One impact of a neutral 50 eV Ar atom on a-SiO2 with 1.4 free OH/nm² (incident at 55° from the normal, on a line that passes 1.36 Å from O 3.6 Å below the top and 1.60 Å from O 4.2 Å below the top, slab at 0 K, depths below the host's highest atom, negative above it) was studied in r2SCAN molecular dynamics (remark: one trajectory, not a mean; a learned potential made the glass), where its distance from the projectile to its nearest atom (at 0.8 fs) equals 3.34 Å, its distance from the projectile to its nearest atom (at 5 fs) equals 2.93 Å, its distance from the projectile to its nearest atom (at 9.2 fs) equals 2.63 Å, its distance from the projectile to its nearest atom (at 13.4 fs) equals 2.47 Å, its distance from the projectile to its nearest atom (at 17.6 fs) equals 2.50 Å and its distance from the projectile to its nearest atom (at 21.8 fs) equals 2.70 Å.